Relaxed structures from a DFT study of Si2H6 adsorbed on Si-terminated TaSi2(10-12) precovered with 9.2 Cl per nm²

They can include metastable forms and reference structures, such as a clean host or a free molecule. Learned potentials proposed many of the starting structures, and made any amorphous part.

A slab (Cl14H6Si62Ta27), relaxed in rev-vdW-DF2 with the first 45 atoms held:
109
Lattice="14.3049 0 0 -4.6427 10.6756 0 0 0 27.5" pbc="T T F"
Si 10.787 1.638 6
Si 6.519 2.264 6.038
Si -0.298 5.197 6
Si 9.74 5.822 6.038
Si 2.923 8.755 6
Si -1.344 9.381 6.038
Si 13.721 0.529 6.488
Si 2.636 4.087 6.488
Si 5.857 7.646 6.488
Ta 8.317 0.564 6.88
Si 4.068 1.101 6.86
Ta 11.538 4.123 6.88
Si 7.289 4.66 6.86
Ta 0.454 7.681 6.88
Si 10.509 8.218 6.86
Ta 0.257 3.004 7.31
Ta 3.478 6.563 7.31
Ta 6.698 10.121 7.31
Ta 1.67 0.107 7.74
Ta 4.891 3.665 7.74
Ta 8.112 7.224 7.74
Si 9.069 3.049 7.759
Si -2.015 6.607 7.759
Si 1.205 10.166 7.759
Si 12.182 1.921 8.132
Si 1.098 5.48 8.132
Si 4.319 9.038 8.132
Si 6.761 2.045 8.581
Si 2.493 2.671 8.62
Si 9.981 5.604 8.581
Si 5.714 6.229 8.62
Si -1.103 9.162 8.581
Si 8.935 9.788 8.62
Si 9.695 0.936 9.069
Si -1.389 4.494 9.069
Si 1.831 8.053 9.069
Si 0.042 1.508 9.442
Si 3.263 5.067 9.442
Si 6.483 8.625 9.442
Ta 4.291 0.971 9.461
Ta 7.512 4.53 9.461
Ta 10.733 8.088 9.461
Ta 10.536 3.411 9.891
Ta -0.548 6.97 9.891
Ta 2.672 10.528 9.891
Ta 0.859 4.052 10.241
Ta 11.944 0.516 10.306
Si 5.057 3.461 10.303
Si 8.269 7.023 10.315
Ta 4.088 7.617 10.306
Si -2.789 10.579 10.352
Si 8.184 2.304 10.683
Si 11.39 5.872 10.685
Si 0.307 9.442 10.702
Si 2.738 2.465 11.105
Si 4.902 10.198 11.14
Si 9.13 9.58 11.223
Si 12.773 3.055 11.326
Si 5.896 6.003 11.259
Si 1.676 6.624 11.257
Si 5.694 1.345 11.724
Si 8.913 4.925 11.672
Si -2.171 8.498 11.749
Ta 6.72 8.549 11.941
Ta 3.495 4.91 11.958
Ta 0.367 1.427 12.067
Si 10.345 2.007 12.145
Si -0.801 5.476 12.145
Si 2.45 9.084 12.159
Ta 6.567 3.767 12.383
Ta 9.758 7.356 12.388
Ta 3.325 0.288 12.505
Ta 7.991 0.864 12.813
Si 1.1 4.269 12.813
Si 11.865 0.338 12.95
Ta 11.115 4.484 12.858
Si 4.407 7.828 12.86
Ta 0.103 8.008 12.87
Si 4.238 2.738 13.177
Si 7.364 6.327 13.238
Si -3.73 9.856 13.232
Si 8.778 3.258 13.615
Si -2.238 6.779 13.683
Si 1.013 10.392 13.697
Si 5.189 9.9 13.812
Si 1.966 2.353 13.93
Cl 3.849 6.191 14.162
Si 13.365 1.543 14.278
Cl 9.355 8.589 14.624
Cl 5.612 3.304 14.818
Cl 12.566 3.514 14.823
Cl -2.118 10.051 14.83
Cl 9.691 4.637 15.049
Cl 0.899 7.342 14.959
Cl 8.473 1.71 15.246
Cl 6.971 6.413 15.305
Cl -2.271 6.849 15.789
Cl 5.453 9.502 15.85
Cl 1.055 10.624 15.78
Cl 1.993 2.666 15.977
Cl 13.462 0.775 16.199
H 0.174 4.966 16.94
H -0.355 8.534 17.96
H 1.987 7.899 18.096
Si 0.041 5.384 18.365
Si 0.623 7.639 18.647
H -1.37 5.148 18.799
H 0.938 4.519 19.192
H 0.63 7.971 20.104

A slab (Cl14H6Si62Ta27), relaxed in rev-vdW-DF2 with the first 45 atoms held:
109
Lattice="14.3049 0 0 -4.6427 10.6756 0 0 0 27.5" pbc="T T F"
Si 10.787 1.638 6
Si 6.519 2.264 6.038
Si -0.298 5.197 6
Si 9.74 5.822 6.038
Si 2.923 8.755 6
Si -1.344 9.381 6.038
Si 13.721 0.529 6.488
Si 2.636 4.087 6.488
Si 5.857 7.646 6.488
Ta 8.317 0.564 6.88
Si 4.068 1.101 6.86
Ta 11.538 4.123 6.88
Si 7.289 4.66 6.86
Ta 0.454 7.681 6.88
Si 10.509 8.218 6.86
Ta 0.257 3.004 7.31
Ta 3.478 6.563 7.31
Ta 6.698 10.121 7.31
Ta 1.67 0.107 7.74
Ta 4.891 3.665 7.74
Ta 8.112 7.224 7.74
Si 9.069 3.049 7.759
Si -2.015 6.607 7.759
Si 1.205 10.166 7.759
Si 12.182 1.921 8.132
Si 1.098 5.48 8.132
Si 4.319 9.038 8.132
Si 6.761 2.045 8.581
Si 2.493 2.671 8.62
Si 9.981 5.604 8.581
Si 5.714 6.229 8.62
Si -1.103 9.162 8.581
Si 8.935 9.788 8.62
Si 9.695 0.936 9.069
Si -1.389 4.494 9.069
Si 1.831 8.053 9.069
Si 0.042 1.508 9.442
Si 3.263 5.067 9.442
Si 6.483 8.625 9.442
Ta 4.291 0.971 9.461
Ta 7.512 4.53 9.461
Ta 10.733 8.088 9.461
Ta 10.536 3.411 9.891
Ta -0.548 6.97 9.891
Ta 2.672 10.528 9.891
Ta 11.943 0.515 10.303
Si 5.053 3.438 10.305
Ta 0.854 4.067 10.296
Si 8.265 7.022 10.312
Ta 4.089 7.611 10.321
Si -2.781 10.572 10.338
Si 8.183 2.31 10.684
Si 11.35 5.879 10.68
Si 0.311 9.435 10.689
Si 2.705 2.437 11.12
Si 4.902 10.207 11.145
Si 1.7 6.648 11.208
Si 9.149 9.595 11.236
Si 12.803 3.067 11.333
Si 5.888 5.987 11.263
Si 5.71 1.339 11.695
Si 8.892 4.933 11.693
Si -2.219 8.504 11.768
Ta 6.732 8.56 11.935
Ta 0.363 1.413 12.024
Ta 3.488 4.892 11.986
Si -0.855 5.465 12.034
Si 10.348 1.996 12.146
Si 2.461 9.047 12.177
Ta 6.544 3.755 12.395
Ta 9.744 7.363 12.388
Ta 3.39 0.222 12.456
Ta 7.987 0.867 12.818
Ta 0.061 7.986 12.797
Si 11.92 0.371 12.946
Ta 11.106 4.479 12.851
Si 4.445 7.853 12.882
Si 4.161 2.663 13.19
Si 1.159 5.282 13.157
Si 7.374 6.351 13.251
Si -3.676 9.941 13.262
Si 8.762 3.255 13.605
Si -2.251 6.77 13.641
Si 1.774 3.026 13.672
Si 1.066 10.305 13.698
Si 5.242 9.934 13.809
Si 13.442 1.603 14.247
Cl 4.049 6.165 14.187
Cl 9.422 8.634 14.625
Cl 5.569 3.242 14.809
Cl 12.617 3.563 14.798
Cl -2.09 10.245 14.843
Cl 1.017 6.864 14.861
Cl 9.713 4.575 15.062
Cl 8.394 1.659 15.246
Cl 7.072 6.409 15.336
Cl -2.185 6.941 15.743
Cl 1.945 3.135 15.786
Cl 5.537 9.542 15.845
Cl 1.164 10.244 15.797
Cl 13.632 0.868 16.17
H 10.793 2.078 17.212
H 7.577 4.019 17.429
H 11.108 4.273 18.194
Si 10.446 2.946 18.376
H 7.441 1.88 18.562
Si 8.12 3.211 18.563
H 10.982 2.312 19.618
H 7.793 3.915 19.838

A slab (Cl14H6Si62Ta27), relaxed in rev-vdW-DF2 with the first 45 atoms held:
109
Lattice="14.3049 0 0 -4.6427 10.6756 0 0 0 27.5" pbc="T T F"
Si 10.787 1.638 6
Si 6.519 2.264 6.038
Si -0.298 5.197 6
Si 9.74 5.822 6.038
Si 2.923 8.755 6
Si -1.344 9.381 6.038
Si 13.721 0.529 6.488
Si 2.636 4.087 6.488
Si 5.857 7.646 6.488
Ta 8.317 0.564 6.88
Si 4.068 1.101 6.86
Ta 11.538 4.123 6.88
Si 7.289 4.66 6.86
Ta 0.454 7.681 6.88
Si 10.509 8.218 6.86
Ta 0.257 3.004 7.31
Ta 3.478 6.563 7.31
Ta 6.698 10.121 7.31
Ta 1.67 0.107 7.74
Ta 4.891 3.665 7.74
Ta 8.112 7.224 7.74
Si 9.069 3.049 7.759
Si -2.015 6.607 7.759
Si 1.205 10.166 7.759
Si 12.182 1.921 8.132
Si 1.098 5.48 8.132
Si 4.319 9.038 8.132
Si 6.761 2.045 8.581
Si 2.493 2.671 8.62
Si 9.981 5.604 8.581
Si 5.714 6.229 8.62
Si -1.103 9.162 8.581
Si 8.935 9.788 8.62
Si 9.695 0.936 9.069
Si -1.389 4.494 9.069
Si 1.831 8.053 9.069
Si 0.042 1.508 9.442
Si 3.263 5.067 9.442
Si 6.483 8.625 9.442
Ta 4.291 0.971 9.461
Ta 7.512 4.53 9.461
Ta 10.733 8.088 9.461
Ta 10.536 3.411 9.891
Ta -0.548 6.97 9.891
Ta 2.672 10.528 9.891
Ta 11.937 0.509 10.242
Si 5.043 3.432 10.308
Ta 0.849 4.091 10.299
Si 8.27 7.005 10.315
Ta 4.087 7.603 10.308
Si -2.802 10.58 10.358
Si 8.203 2.315 10.675
Si 11.346 5.887 10.693
Si 0.309 9.427 10.708
Si 2.649 2.425 11.12
Si 4.92 10.201 11.117
Si 5.883 5.963 11.245
Si 1.702 6.672 11.205
Si 9.138 9.583 11.22
Si 12.807 3.082 11.325
Si 5.729 1.338 11.66
Si 8.91 4.908 11.717
Si -2.228 8.488 11.719
Ta 6.735 8.527 11.945
Ta 3.466 4.894 11.982
Si -0.858 5.485 12.022
Ta 0.27 1.389 12.135
Si 10.398 1.975 12.197
Si 2.467 9.014 12.186
Ta 3.422 0.251 12.443
Ta 6.564 3.736 12.385
Ta 9.719 7.371 12.422
Si 12.066 0.308 12.808
Ta 8 0.872 12.78
Ta 11.141 4.468 12.863
Si 4.448 7.811 12.858
Ta -0.008 8.043 12.892
Si 4.175 2.678 13.116
Si 1.149 5.406 13.158
Si 7.354 6.282 13.237
Si -3.67 9.857 13.24
Si 1.78 3.206 13.641
Si 8.787 3.207 13.614
Si -2.322 6.76 13.711
Si 5.248 9.947 13.732
Si 1.15 10.345 13.696
H 3.118 0.805 14.224
Cl 4.059 6.143 14.174
H -0.907 8.281 14.547
Si -0.736 1.701 14.568
Cl 9.114 8.573 14.618
H -2.952 9.325 14.712
Si -1.425 9.789 14.733
Cl 5.551 3.146 14.773
Cl -1.338 3.843 14.814
Cl 1.049 6.791 14.923
Cl 9.822 4.426 15.087
Cl 8.366 1.623 15.248
Cl 7.076 6.219 15.324
Cl 11.783 1.116 15.6
Cl 2.264 3.567 15.707
Cl 5.227 9.237 15.72
Cl 1.416 10.21 15.816
Cl -2.418 6.815 15.87
Cl 0.471 1.049 16.169
Si -1.432 9.912 17.104
H 3.605 0.616 17.504
H -0.487 8.889 17.622
H -2.816 9.597 17.553

A slab (Cl14H6Si62Ta27), relaxed in rev-vdW-DF2 with the first 45 atoms held:
109
Lattice="14.3049 0 0 -4.6427 10.6756 0 0 0 27.5" pbc="T T F"
Si 10.787 1.638 6
Si 6.519 2.264 6.038
Si -0.298 5.197 6
Si 9.74 5.822 6.038
Si 2.923 8.755 6
Si -1.344 9.381 6.038
Si 13.721 0.529 6.488
Si 2.636 4.087 6.488
Si 5.857 7.646 6.488
Ta 8.317 0.564 6.88
Si 4.068 1.101 6.86
Ta 11.538 4.123 6.88
Si 7.289 4.66 6.86
Ta 0.454 7.681 6.88
Si 10.509 8.218 6.86
Ta 0.257 3.004 7.31
Ta 3.478 6.563 7.31
Ta 6.698 10.121 7.31
Ta 1.67 0.107 7.74
Ta 4.891 3.665 7.74
Ta 8.112 7.224 7.74
Si 9.069 3.049 7.759
Si -2.015 6.607 7.759
Si 1.205 10.166 7.759
Si 12.182 1.921 8.132
Si 1.098 5.48 8.132
Si 4.319 9.038 8.132
Si 6.761 2.045 8.581
Si 2.493 2.671 8.62
Si 9.981 5.604 8.581
Si 5.714 6.229 8.62
Si -1.103 9.162 8.581
Si 8.935 9.788 8.62
Si 9.695 0.936 9.069
Si -1.389 4.494 9.069
Si 1.831 8.053 9.069
Si 0.042 1.508 9.442
Si 3.263 5.067 9.442
Si 6.483 8.625 9.442
Ta 4.291 0.971 9.461
Ta 7.512 4.53 9.461
Ta 10.733 8.088 9.461
Ta 10.536 3.411 9.891
Ta -0.548 6.97 9.891
Ta 2.672 10.528 9.891
Ta 11.943 0.516 10.302
Si 5.054 3.438 10.305
Ta 0.854 4.067 10.296
Si 8.265 7.021 10.313
Ta 4.089 7.611 10.32
Si -2.781 10.573 10.338
Si 8.183 2.309 10.687
Si 11.349 5.879 10.68
Si 0.311 9.436 10.688
Si 2.704 2.436 11.12
Si 4.901 10.209 11.146
Si 1.7 6.647 11.207
Si 9.149 9.594 11.236
Si 12.802 3.067 11.334
Si 5.888 5.986 11.264
Si 5.711 1.338 11.696
Si 8.892 4.932 11.695
Si -2.22 8.504 11.768
Ta 6.732 8.561 11.935
Ta 0.36 1.412 12.025
Ta 3.488 4.892 11.983
Si -0.855 5.464 12.033
Si 10.347 1.998 12.149
Si 2.46 9.048 12.174
Ta 6.545 3.754 12.396
Ta 9.744 7.363 12.389
Ta 3.391 0.221 12.456
Ta 7.989 0.867 12.824
Ta 0.062 7.987 12.794
Si 11.923 0.373 12.942
Ta 11.106 4.481 12.854
Si 4.445 7.858 12.881
Si 4.161 2.663 13.187
Si 1.157 5.27 13.154
Si 7.372 6.351 13.252
Si -3.676 9.94 13.263
Si 8.762 3.255 13.616
Si -2.249 6.772 13.639
Si 1.772 3.02 13.673
Si 1.067 10.305 13.699
Si 5.247 9.936 13.812
Si 13.44 1.606 14.249
Cl 4.048 6.165 14.177
Cl 9.422 8.634 14.627
Cl 5.565 3.244 14.809
Cl 12.617 3.565 14.802
Cl 1.022 6.875 14.849
Cl -2.09 10.246 14.842
Cl 9.717 4.578 15.067
Cl 8.405 1.672 15.259
Cl 7.064 6.403 15.337
Cl -2.172 6.951 15.74
Cl 1.957 3.096 15.788
Cl 5.554 9.542 15.845
Cl 1.165 10.232 15.798
Cl 13.611 0.868 16.173
H 3.952 5.451 17.172
H 3.066 7.708 17.237
H 0.225 5.393 17.479
Si 3.215 6.441 18.016
Si 1.121 5.593 18.656
H 4.037 6.725 19.23
H 1.298 4.281 19.348
H 0.461 6.545 19.599

A slab (Cl14H6Si62Ta27), relaxed in rev-vdW-DF2 with the first 45 atoms held:
109
Lattice="14.3049 0 0 -4.6427 10.6756 0 0 0 27.5" pbc="T T F"
Si 10.787 1.638 6
Si 6.519 2.264 6.038
Si -0.298 5.197 6
Si 9.74 5.822 6.038
Si 2.923 8.755 6
Si -1.344 9.381 6.038
Si 13.721 0.529 6.488
Si 2.636 4.087 6.488
Si 5.857 7.646 6.488
Ta 8.317 0.564 6.88
Si 4.068 1.101 6.86
Ta 11.538 4.123 6.88
Si 7.289 4.66 6.86
Ta 0.454 7.681 6.88
Si 10.509 8.218 6.86
Ta 0.257 3.004 7.31
Ta 3.478 6.563 7.31
Ta 6.698 10.121 7.31
Ta 1.67 0.107 7.74
Ta 4.891 3.665 7.74
Ta 8.112 7.224 7.74
Si 9.069 3.049 7.759
Si -2.015 6.607 7.759
Si 1.205 10.166 7.759
Si 12.182 1.921 8.132
Si 1.098 5.48 8.132
Si 4.319 9.038 8.132
Si 6.761 2.045 8.581
Si 2.493 2.671 8.62
Si 9.981 5.604 8.581
Si 5.714 6.229 8.62
Si -1.103 9.162 8.581
Si 8.935 9.788 8.62
Si 9.695 0.936 9.069
Si -1.389 4.494 9.069
Si 1.831 8.053 9.069
Si 0.042 1.508 9.442
Si 3.263 5.067 9.442
Si 6.483 8.625 9.442
Ta 4.291 0.971 9.461
Ta 7.512 4.53 9.461
Ta 10.733 8.088 9.461
Ta 10.536 3.411 9.891
Ta -0.548 6.97 9.891
Ta 2.672 10.528 9.891
Ta 11.966 0.5 10.308
Si 5.073 3.438 10.344
Ta 0.861 4.082 10.285
Si 8.231 6.996 10.305
Ta 4.09 7.622 10.3
Si -2.79 10.597 10.351
Si 8.152 2.33 10.668
Si 11.385 5.874 10.662
Si 0.253 9.458 10.772
Si 2.696 2.495 11.115
Si 4.949 10.169 11.09
Si 1.698 6.641 11.233
Si 9.136 9.549 11.25
Si 12.793 3.059 11.287
Si 5.943 6.029 11.283
Si 8.925 4.818 11.574
Si -2.149 8.531 11.746
Si 5.601 1.306 11.783
Ta 3.561 4.975 11.913
Si -0.727 5.38 12.035
Ta 0.256 1.332 12.065
Si 10.308 1.935 12.137
Ta 6.761 8.537 12.094
Si 2.344 9.032 12.077
Ta 9.769 7.256 12.367
Ta 6.606 3.748 12.482
Ta 3.212 0.396 12.572
Ta 7.927 0.804 12.688
Ta 11.088 4.456 12.836
Si 12.003 0.396 12.901
Ta 0.085 7.917 12.903
Si 4.356 8.051 12.853
Si 1.316 4.558 13.062
Si 4.13 2.82 13.164
Si 7.52 6.111 13.209
Si -2.206 6.704 13.336
Si -3.794 9.771 13.313
Si 8.821 3.009 13.736
Si 5.245 10.216 13.795
Si 1.7 2.396 13.975
Cl 4.036 6.301 14.104
H 9.679 7.763 14.14
Si 13.303 1.733 14.336
H 10.063 4.571 14.433
Cl 6.953 7.715 14.623
Cl 1.049 6.054 14.703
Cl 12.514 3.726 14.822
Si 9.75 6.131 14.804
Si 0.89 9.496 14.836
Cl 5.509 3.289 14.851
Cl 7.002 0.389 15
Cl 3.814 0.159 15.108
Cl -1.444 7.702 15.06
Cl -3.898 9.691 15.428
H 10.878 6.481 15.728
Cl 9.11 2.719 15.828
Cl 5.35 9.925 15.877
Cl 1.751 2.564 16.062
Cl 12.919 1.06 16.262
H 6.993 5.182 16.473
Si 8.328 5.803 16.687
Cl 1.172 8.772 16.782
H 8.169 7.198 17.204
H 9.15 5.039 17.667

A slab (Cl14H6Si62Ta27), relaxed in rev-vdW-DF2 with the first 45 atoms held:
109
Lattice="14.3049 0 0 -4.6427 10.6756 0 0 0 25" pbc="T T F"
Si 10.787 1.638 6
Si 6.519 2.264 6.038
Si -0.298 5.197 6
Si 9.74 5.822 6.038
Si 2.923 8.755 6
Si -1.344 9.381 6.038
Si 13.721 0.529 6.488
Si 2.636 4.087 6.488
Si 5.857 7.646 6.488
Ta 8.317 0.564 6.88
Si 4.068 1.101 6.86
Ta 11.538 4.123 6.88
Si 7.289 4.66 6.86
Ta 0.454 7.681 6.88
Si 10.509 8.218 6.86
Ta 0.257 3.004 7.31
Ta 3.478 6.563 7.31
Ta 6.698 10.121 7.31
Ta 1.67 0.107 7.74
Ta 4.891 3.665 7.74
Ta 8.112 7.224 7.74
Si 9.069 3.049 7.759
Si -2.015 6.607 7.759
Si 1.205 10.166 7.759
Si 12.182 1.921 8.132
Si 1.098 5.48 8.132
Si 4.319 9.038 8.132
Si 6.761 2.045 8.581
Si 2.493 2.671 8.62
Si 9.981 5.604 8.581
Si 5.714 6.229 8.62
Si -1.103 9.162 8.581
Si 8.935 9.788 8.62
Si 9.695 0.936 9.069
Si -1.389 4.494 9.069
Si 1.831 8.053 9.069
Si 0.042 1.508 9.442
Si 3.263 5.067 9.442
Si 6.483 8.625 9.442
Ta 4.291 0.971 9.461
Ta 7.512 4.53 9.461
Ta 10.733 8.088 9.461
Ta 10.536 3.411 9.891
Ta -0.548 6.97 9.891
Ta 2.672 10.528 9.891
Ta 11.94 0.513 10.25
Si 5.047 3.428 10.31
Ta 0.852 4.078 10.302
Si 8.258 7.001 10.308
Ta 4.091 7.601 10.31
Si -2.772 10.582 10.378
Si 8.199 2.314 10.68
Si 11.349 5.883 10.676
Si 0.311 9.444 10.711
Si 2.665 2.396 11.137
Si 4.922 10.213 11.124
Si 1.714 6.668 11.194
Si 9.132 9.581 11.225
Si 12.793 3.095 11.32
Si 5.898 5.971 11.256
Si 5.716 1.321 11.688
Si 8.91 4.914 11.698
Si -2.215 8.48 11.789
Ta 6.731 8.531 11.94
Ta 3.481 4.886 11.977
Si -0.851 5.477 12.003
Ta 0.261 1.426 12.135
Si 10.395 1.963 12.176
Si 2.496 9.035 12.181
Ta 6.56 3.747 12.394
Ta 9.745 7.352 12.373
Ta 3.378 0.202 12.579
Si 12.076 0.252 12.817
Ta 7.996 0.874 12.793
Ta 0.053 7.982 12.806
Ta 11.136 4.494 12.86
Si 4.452 7.769 12.852
Si 4.184 2.671 13.139
Si 1.161 5.373 13.133
Si -3.703 9.899 13.156
Si 7.398 6.332 13.257
Si 8.793 3.24 13.604
Si 1.839 3.176 13.664
Si -2.245 6.794 13.658
Si 5.19 9.894 13.729
Si 1.124 10.247 13.709
Cl 4.061 6.135 14.196
Si -0.786 1.847 14.534
H 3.125 0.501 14.614
Cl 9.554 8.666 14.641
Cl 5.596 3.208 14.773
Cl -1.369 3.953 14.8
Cl 0.996 6.853 14.892
Cl 9.811 4.485 15.078
Cl 8.379 1.675 15.232
Cl 11.654 1.215 15.414
Cl 7.15 6.36 15.352
Cl 2.314 3.609 15.726
H -0.76 9.091 15.678
Cl 5.249 9.255 15.736
Cl -2.287 6.879 15.789
Cl 1.661 10.073 15.76
Si -1.568 10.296 15.933
H -2.968 9.868 16.123
Cl 0.23 1.365 16.295
H 4.847 1.969 17.29
Si 3.851 0.954 17.718
H 2.687 1.603 18.382
H -0.158 10.66 18.661

A slab (Cl14Si60Ta27), relaxed in rev-vdW-DF2 with the first 45 atoms held:
101
Lattice="14.3049 0 0 -4.6427 10.6756 0 0 0 27.5" pbc="T T F"
Si 10.787 1.638 6
Si 6.519 2.264 6.038
Si -0.298 5.197 6
Si 9.74 5.822 6.038
Si 2.923 8.755 6
Si -1.344 9.381 6.038
Si 13.721 0.529 6.488
Si 2.636 4.087 6.488
Si 5.857 7.646 6.488
Ta 8.317 0.564 6.88
Si 4.068 1.101 6.86
Ta 11.538 4.123 6.88
Si 7.289 4.66 6.86
Ta 0.454 7.681 6.88
Si 10.509 8.218 6.86
Ta 0.257 3.004 7.31
Ta 3.478 6.563 7.31
Ta 6.698 10.121 7.31
Ta 1.67 0.107 7.74
Ta 4.891 3.665 7.74
Ta 8.112 7.224 7.74
Si 9.069 3.049 7.759
Si -2.015 6.607 7.759
Si 1.205 10.166 7.759
Si 12.182 1.921 8.132
Si 1.098 5.48 8.132
Si 4.319 9.038 8.132
Si 6.761 2.045 8.581
Si 2.493 2.671 8.62
Si 9.981 5.604 8.581
Si 5.714 6.229 8.62
Si -1.103 9.162 8.581
Si 8.935 9.788 8.62
Si 9.695 0.936 9.069
Si -1.389 4.494 9.069
Si 1.831 8.053 9.069
Si 0.042 1.508 9.442
Si 3.263 5.067 9.442
Si 6.483 8.625 9.442
Ta 4.291 0.971 9.461
Ta 7.512 4.53 9.461
Ta 10.733 8.088 9.461
Ta 10.536 3.411 9.891
Ta -0.548 6.97 9.891
Ta 2.672 10.528 9.891
Ta 0.858 4.051 10.239
Ta 11.944 0.516 10.306
Si 5.057 3.461 10.303
Si 8.269 7.022 10.315
Ta 4.088 7.617 10.306
Si -2.789 10.579 10.353
Si 8.184 2.304 10.683
Si 11.389 5.872 10.685
Si 0.306 9.441 10.704
Si 2.738 2.466 11.106
Si 4.902 10.198 11.14
Si 9.13 9.58 11.223
Si 12.773 3.056 11.325
Si 5.896 6.003 11.259
Si 1.676 6.625 11.257
Si 5.693 1.344 11.725
Si 8.913 4.924 11.673
Si -2.17 8.499 11.754
Ta 6.72 8.549 11.941
Ta 3.496 4.91 11.958
Ta 0.366 1.428 12.066
Si 10.345 2.007 12.146
Si -0.804 5.48 12.143
Si 2.449 9.084 12.159
Ta 6.566 3.766 12.383
Ta 9.759 7.356 12.388
Ta 3.323 0.29 12.508
Ta 7.99 0.863 12.814
Si 1.098 4.276 12.806
Si 11.869 0.339 12.947
Ta 11.115 4.484 12.858
Si 4.408 7.83 12.861
Ta 0.107 8.004 12.875
Si 4.236 2.738 13.18
Si 7.364 6.327 13.238
Si -3.731 9.858 13.232
Si 8.778 3.255 13.614
Si -2.238 6.778 13.688
Si 1.011 10.39 13.701
Si 5.194 9.903 13.811
Si 1.961 2.367 13.929
Cl 3.851 6.191 14.16
Si 13.366 1.542 14.277
Cl 9.358 8.585 14.624
Cl 5.612 3.304 14.819
Cl 12.573 3.515 14.824
Cl -2.125 10.064 14.835
Cl 9.692 4.633 15.049
Cl 0.897 7.337 14.965
Cl 8.47 1.707 15.247
Cl 6.973 6.412 15.305
Cl -2.257 6.842 15.791
Cl 5.468 9.509 15.848
Cl 1.053 10.619 15.785
Cl 1.958 2.715 15.974
Cl 13.459 0.766 16.196
